Simulation summary

Calculations on a slab model of the (110) surface of MgSc₃Ir₂ (slab thickness of about 9 Å, indexed in the ordered cell, Ir atoms nearest the surface replaced with Pt) with r2SCAN meta-GGA (remark: doubtful) yield an average DOS within approximately ±0.2 eV of the Fermi level of 0.654 states/eV per atom.
Calculations on the (11-20) surface of HfZrBiSb (space group P-3m1) (4.1 Å film) with DFT-LDA yield an average DOS within approximately ±0.2 eV of the Fermi level of 0.735 states/eV per atom.
With mBEEF, we obtain for Co₃Ni₂Si₅ (space group P4/mmm) an average DOS within approximately ±0.2 eV of the Fermi level of 0.571 states/eV per atom.
With DFT-LDA, we obtain for Zr₄N₃ (space group I4/mmm) an average DOS within approximately ±0.2 eV of the Fermi level of 0.486 states/eV per atom.
Calculations on the (010) surface plane of Ag₃SiTe₄ (space group Pmn2₁) (7.6-Å-thick slab) with HSE06 hybrid DFT yield an average DOS within approximately ±0.2 eV of the Fermi level of 0.254 states/eV per atom.
Calculations on Zr2Ni3Sn2 (space group R3m) with r2SCAN meta-GGA yield an average DOS within approximately ±0.2 eV of the Fermi level of 0.441 states/eV per atom.
With r2SCAN+SOC, we obtain for Sc₄Au₂CuGa (space group R3̄m) an average DOS within approximately ±0.2 eV of the Fermi level of 0.607 states/eV per atom.
Calculations on the (110) surface of Hf2TiNi (space group P4/mmm) (4.4 Å film) with SG4 yield an average DOS within approximately ±0.2 eV of the Fermi level of 1.120 states/eV per atom.